Calculations on Ca3Ni7SiGe [R3m] with optB86b-vdW yield a near-Fermi-level density of states (DOS, window half-width ≈ 0.4 eV) of 0.580 states/eV per atom. Calculations on RuCo5 [P-3m1] with r²SCAN yield a near-Fermi-level density of states (DOS, window half-width ≈ 0.4 eV) of 0.858 states/eV per atom, a spin polarization P close to the Fermi level of -51.63 % and a largest single-site spin moment (m_max) of 1.918 μB. With SOGGA, we obtain for Pd2Pt6Si [Immm] a near-Fermi-level density of states (DOS, window half-width ≈ 0.4 eV) of 0.934 states/eV per atom. Calculations on a substitutional Pb impurity at the In site in PdNi4In [F-43m] (site fraction 1/4) with r²SCAN yield a near-Fermi-level density of states (DOS, window half-width ≈ 0.4 eV) of 1.078 states/eV per atom. Calculations on a neutral Sr vacancy in Sr2In3 [Fdd2] (30-atom cell) with r²SCAN yield a near-Fermi-level density of states (DOS, window half-width ≈ 0.4 eV) of 0.566 states/eV per atom. Calculations on a substitutional K impurity at the Sr site in Sr2PdAg [P4/mmm] (site fraction 1/16) with GGA-PBEsol yield a near-Fermi-level density of states (DOS, window half-width ≈ 0.4 eV) of 0.439 states/eV per atom. With r²SCAN, we obtain for a substitutional O impurity at the C site in TiTa2C2 [C2/c] (site fraction 1/12) a near-Fermi-level density of states (DOS, window half-width ≈ 0.4 eV) of 0.466 states/eV per atom. With optPBE-vdW, we obtain for a neutral vacancy on the Te sublattice (site 2 of 2) in La8Ge3AsTe4 [R-3m] (cell size N_atoms = 32) a near-Fermi-level density of states (DOS, window half-width ≈ 0.4 eV) of 0.420 states/eV per atom. Calculations on Cs2NaVI6 [P-3m1] with r²SCAN+D3(BJ)-ATM (remark: doubtful: the run may have ended in a false, metastable or unconverged electronic or spin state) yield a near-Fermi-level density of states (DOS, window half-width ≈ 0.4 eV) of 0.391 states/eV per atom, a spin polarization P close to the Fermi level of 86.94 % and a largest single-site spin moment (m_max) of 2.128 μB. Calculations on Pb substituting for Ti in Ti6O [C2/m] (1 in 24) with HSE yield a near-Fermi-level density of states (DOS, window half-width ≈ 0.4 eV) of 0.597 states/eV per atom. With r²SCAN, we obtain for HfTi4Mo3Si8 [Pmm2] a near-Fermi-level density of states (DOS, window half-width ≈ 0.4 eV) of 0.515 states/eV per atom. Calculations on a neutral vacancy on the Pt sublattice in Rh3PtAl4 [P4/mmm] (cell size N_atoms = 32) with r²SCAN+SOC yield a near-Fermi-level density of states (DOS, window half-width ≈ 0.4 eV) of 0.295 states/eV per atom. With HISS, we obtain for a neutral Mo-on-Sn antisite (9-fold site) in MoSn5 [I4/mcm] (cell size N_atoms = 24) a near-Fermi-level density of states (DOS, window half-width ≈ 0.4 eV) of 0.331 states/eV per atom. With LDA, we obtain for a neutral vacancy on the S sublattice (site 4 of 4) in Ti3S4Se2 [P3m1] (cell size N_atoms = 36) a near-Fermi-level density of states (DOS, window half-width ≈ 0.4 eV) of 0.476 states/eV per atom. With LDA, we obtain for a neutral vacancy on the N sublattice in Zr3N2 [Immm] (cell size N_atoms = 35) a near-Fermi-level density of states (DOS, window half-width ≈ 0.4 eV) of 0.483 states/eV per atom. With HSE06+D3(BJ), we obtain for NbSnTeS2Se [Cm] a near-Fermi-level density of states (DOS, window half-width ≈ 0.4 eV) of 0.302 states/eV per atom. Calculations on ScPtGa [P-62m] with GGA-PBEsol yield a near-Fermi-level density of states (DOS, window half-width ≈ 0.4 eV) of 0.563 states/eV per atom, an isotropic shear modulus μ (Hill approximation) of 50.80 GPa, a Young's modulus E in the Hill approximation of 135.7 GPa, a stiffness matrix element C11 of 228.9 GPa, a stiffness matrix element C12 of 106.1 GPa and a stiffness matrix element C13 of 116.7 GPa. With HSE, we obtain for a substitutional Sb impurity at the Bi site (9-fold site) in Ba7Bi3O2 [I4/mmm] (site fraction 1/6) a near-Fermi-level density of states (DOS, window half-width ≈ 0.4 eV) of 0.402 states/eV per atom. Calculations on Sr2Pt3ZnGe4 [C222] with HSE yield a near-Fermi-level density of states (DOS, window half-width ≈ 0.4 eV) of 0.328 states/eV per atom. Calculations on Hg substituting for Al (12-fold site) in Au7Al5 [C2/m] (1 in 15) with GGA-PBEsol yield a near-Fermi-level density of states (DOS, window half-width ≈ 0.4 eV) of 0.274 states/eV per atom. With r²SCAN, we obtain for TaVPt14 [P4/mmm] a near-Fermi-level density of states (DOS, window half-width ≈ 0.4 eV) of 0.916 states/eV per atom. With MS0, we obtain for TaNbNi10 [P-1] a near-Fermi-level density of states (DOS, window half-width ≈ 0.4 eV) of 0.925 states/eV per atom. Calculations on neutral Cu in an interstitial position in CsMnVCl6 [P312] (cell size N_atoms = 27) with GGA-PBEsol yield a near-Fermi-level density of states (DOS, window half-width ≈ 0.4 eV) of 0.424 states/eV per atom, a spin polarization P close to the Fermi level of 99.71 %, a total magnetic moment per cell of 22 μB and a largest single-site spin moment (m_max) of 4.388 μB. With HSE, we obtain for a neutral Se-on-S antisite in Hf4SeS [P-6m2] (cell size N_atoms = 24) a near-Fermi-level density of states (DOS, window half-width ≈ 0.4 eV) of 0.360 states/eV per atom. Calculations on a substitutional Zn impurity at the In site in PdNiIn4 [Fmmm] (site fraction 1/16) with MS-B86bl yield a near-Fermi-level density of states (DOS, window half-width ≈ 0.4 eV) of 0.433 states/eV per atom. Calculations on a substitutional Ni impurity at the Cu site in ZrCuGeAs [P4/nmm] (site fraction 1/8) with GGA-PBEsol yield a near-Fermi-level density of states (DOS, window half-width ≈ 0.4 eV) of 0.212 states/eV per atom. Calculations on a substitutional As impurity at the Sn site (site 4 of 6) in AuCuInSn3 [P3m1] (site fraction 1/18) with HSE yield a near-Fermi-level density of states (DOS, window half-width ≈ 0.4 eV) of 0.341 states/eV per atom. Calculations on Mo4Cr3 [Cmmm] with LDA yield a near-Fermi-level density of states (DOS, window half-width ≈ 0.4 eV) of 0.995 states/eV per atom. With r²SCAN, we obtain for a neutral In-on-Ti antisite (14-fold site) in Ti5InGa2 [I4/mcm] (cell size N_atoms = 32) a near-Fermi-level density of states (DOS, window half-width ≈ 0.4 eV) of 1.085 states/eV per atom. With mBEEF, we obtain for Y2IrRh [P4/mmm] a near-Fermi-level density of states (DOS, window half-width ≈ 0.4 eV) of 0.414 states/eV per atom. Calculations on NbW2MoS8 [Pmm2] with GFN1-xTB (tight binding) yield a near-Fermi-level density of states (DOS, window half-width ≈ 0.4 eV) of 0.395 states/eV per atom. Calculations on neutral H in an interstitial position in La2Pd3AlSi4 [P-4m2] (cell size N_atoms = 40) with HSE yield a near-Fermi-level density of states (DOS, window half-width ≈ 0.4 eV) of 0.258 states/eV per atom.